With r2SCAN meta-GGA, we obtain for MgIn2Se2S2 [P1, no. 1] an average volume per atom of 27.2 A^3/atom.
Calculations on Cd2HgS2Te [P3m1, no. 156] with DFT (PBEsol) (remark: without LO-TO splitting) yield a highest Γ-point phonon frequency of 284 1/cm.